Calculated properties

Within r2SCAN+rVV10, MoCl5 adsorbed on a full inhibitor layer of bis(dimethylamino)dimethylsilane (bound by SiMe2(NMe2)2 → SiC4H12N* + C2H6N*; 1.3 per nm²), less one molecule per cell, on bare W(110) (1.48 nm² cell) (remark: not checked against measurements) is found to have a molecular adsorption energy (negative if bound) of -6.62 eV.
(cyclopentadienyl)tris(dimethylamido)hafnium adsorbed on a full inhibitor layer of methanesulfonic acid (bound by MeSO3H + NH2* → CH3SO3* + NH3; 3.4 per nm²) on amorphous Si<sub>3</sub>N<sub>4</sub> with 4.3 NH<sub>2</sub> and 4.3 NH per 100 Å² of surface (1.16 nm² periodic slab model) was studied in optB88-vdW//r2SCAN+rVV10 (remark: not checked against measurements; one patch of a glass that a learned potential made; the slab has a lower form), where its molecular adsorption energy (negative if bound) equals -1.03 eV.
Within rev-vdW-DF2//r2SCAN+rVV10, tricarbonyl(trimethylenemethane)ruthenium adsorbed on a full inhibitor layer of trimethoxy(propyl)silane (bound by Si(nPr)(OMe)3 → SiC5H13O2* + CH2O* + ½ H2; 2.0 per nm²) on bare Mo(110) (1.54 nm² cell) (remark: not checked against measurements) is found to have a molecular adsorption energy (negative if bound) of -0.59 eV.
Within optB88-vdW//r2SCAN+rVV10, MoO2Cl2 adsorbed on a full inhibitor layer of hexanethiol (bound by HexSH + OH* → C6H13S* + H2O; 4.5 per nm²) on amorphous Al<sub>2</sub>O<sub>3</sub> with 7.2×10¹⁴ OH/cm² (1.11 nm² periodic slab model) (remark: not checked against measurements; includes a rearrangement of the surface; one patch of a glass that a learned potential made; the slab has a lower form) is found to have a molecular adsorption energy (negative if bound) of -0.50 eV.
Within HSE06-D3(BJ)//r2SCAN+rVV10, (2,4-dimethylpentadienyl)(ethylcyclopentadienyl)ruthenium adsorbed on a full inhibitor layer of bis(dimethylamino)dimethylsilane (bound by SiMe2(NMe2)2 + H* → SiC4H12N* + C2H7N; 2.1 per nm²) on amorphous SiO2 with 4.1 OH per nm² (1.45 nm² cell) (remark: not checked against measurements; one patch of a glass that a learned potential made; the slab has a lower form) is found to have a molecular adsorption energy (negative if bound) of -0.87 eV.
Within rev-vdW-DF2//r2SCAN+rVV10, tricarbonyl(trimethylenemethane)ruthenium adsorbed on a full inhibitor layer of benzenethiol (bound by PhSH → C6H5* + S* + ½ H2; 1.9 per nm²) on clean (0001) facet of Ru (1.57 nm² periodic slab model) (remark: not checked against measurements; it binds more strongly between the inhibitors) is found to have a molecular adsorption energy (negative if bound) of -0.53 eV.
HfCl4 adsorbed on a full inhibitor layer of iodoethane (bound by EtI → C2H5* + I*; 2.7 per nm²) on clean (111) facet of Cu (1.48 nm² periodic slab model) was studied in rev-vdW-DF2//r2SCAN+rVV10 (remark: not checked against measurements; the inhibitors move aside, over an unknown barrier), where its molecular adsorption energy (negative if bound) equals -0.33 eV.
Within rev-vdW-DF2//r2SCAN+rVV10, GaCl3 adsorbed on clean TiN (100) facet (1.16 nm² periodic slab model) (remark: not checked against measurements; the adsorbed molecule has a nearly broken bond) is found to have a molecular adsorption energy (negative if bound) of -3.25 eV.
Bis(ethylcyclopentadienyl)ruthenium adsorbed on a full inhibitor layer of acetylacetone (enol) (bound by Hacac + OH* → C5H7O2* + H2O; 3.3 per nm²) on amorphous HfO<sub>2</sub> with 6.7×10¹⁴ OH/cm² (1.19 nm² periodic slab model) was studied in HSE06-D3(BJ)//r2SCAN+rVV10 (remark: not checked against measurements; crowded by its periodic images; one patch of a glass that a learned potential made), where its molecular adsorption energy (negative if bound) equals -0.86 eV.